Task: estimate the mBEEF result for Li substituting for Hg in AgHg2InTe4 (I-42m) (1 in 8) (remark: doubtful: it includes the strain energy of another functional's geometry).
Answer: substitution energy -1.0 eV

Task: estimate the MACE-MPA-0 (machine-learned potential) result for a neutral vacant Ga site (site 2 of 4) in Ag-In-Ga compound AgIn2Ga9 (P4/mmm, no. 123) (24-atom supercell, elemental reference states).
Answer: formation energy 0.1 eV

Task: estimate the DFT-HSE06 result for a neutral Ce vacancy in CeRu2P2 (I4/mmm) (25-atom cell, from the pure elements) (remark: doubtful: it includes the strain energy of another functional's geometry).
Answer: formation energy 1.8 eV

Q: What does DFT-PBEsol give for Ni8N (Fm-3m)?
A: The formation energy is 0.0 eV per atom.

Q: What does DFT-PBEsol give for the (1 1 0) surface plane of iron cobalt germanide (Fe2CoGe) (F-43m, no. 216) (slab thickness = 4.0 Å) (remark: doubtful)?
A: The density of states within about 0.2 eV of the Fermi level is 1.108 states/eV per atom and the spin polarisation near the Fermi level is -48.92 %.

Task: estimate the DFT-r2SCAN result for TiSnS3Se (1 1 0) (Imm2, no. 44) (slab thickness = 15.1 Å).
Answer: ionization potential 6.2 eV

Task: estimate the DFT-PBEsol result for a Lu atom occupying an Y lattice site (next to 3 Ge and 3 Te) in Y8PtGe3Te4 (R-3m, no. 166) (site fraction 1/16).
Answer: substitution energy 0.3 eV

Q: What does DFT (LDA) give for As substituting for S in NbMoSSe3 (Pmm2) (1 in 4)?
A: The density of states within about 0.4 eV of the Fermi level is 0.575 states/eV per atom.